Within r²SCAN+rVV10, a (101̄1) slab of NiAs-type MnTe (remark: may be polar) is found to have a specific surface energy of 0.7 J/m².
Within r2SCAN, a (001) slab of chromium telluride (Cr₃Te₄) [No. 12] is found to have a specific surface energy of 0.2 J/m².
A (201̄) slab of indium selenide (InSe) [No. 12] was studied in r²SCAN+rVV10, where its specific surface energy equals 0.1 J/m².
As measured, CdO (Fm-3m) has a mean surface energy of 0.5 J/m² (rough surface enthalpy from heat of dissolution of powder, heat of solution calorimetry). Within r2SCAN, a (101̄0) slab of wurtzite CdO is found to have a specific surface energy of 0.9 J/m².
Within r²SCAN+rVV10, a (102) slab of cesium iron vanadium selenide (Cs₂FeVSe₄) [No. 93] (remark: may be polar) is found to have a specific surface energy of 0.5 J/m².
Within r2SCAN, a (101) slab of platinum silicide (Pt₃Si) [No. 140] is found to have a specific surface energy of 1.4 J/m².
A (111) slab of intermetallic LiHgIn₃Bi₄ [No. 215] was studied in r²SCAN+rVV10, where its specific surface energy equals 0.5 J/m².
A (112̄6) slab of intermetallic ScZr₂NbFe₈ [No. 160] was studied in r²SCAN+rVV10, where its specific surface energy equals 2.6 J/m².
A (010) slab of MoFeBiSbO₇ [No. 9] was studied in r²SCAN+rVV10, where its specific surface energy equals 0.9 J/m².
A (100) slab of intermetallic FePd [No. 11] was studied in r2SCAN, where its specific surface energy equals 1.8 J/m².
A (001) slab of GaInGeTe [No. 51] was studied in r²SCAN+rVV10, where its specific surface energy equals 0.6 J/m².
Within r²SCAN+rVV10, a (110) slab of In₄Sb₃As [No. 215] is found to have a specific surface energy of 0.6 J/m².
A (311) slab of rock-salt MgTe was studied in r²SCAN+rVV10, where its specific surface energy equals 0.6 J/m².
A (131) slab of zirconium titanium chromium germanide (ZrTi₂Cr₃Ge₃) [No. 38] was studied in r2SCAN, where its specific surface energy equals 1.8 J/m².
Within r2SCAN, the (100) surface of PrNiGe3 [Cmmm] (no spin) is found to have a specific surface energy of 1.2 J/m².
The (01-2) surface of YPd4Au7 [P-1] was studied in r2SCAN, where its specific surface energy equals 1.1 J/m².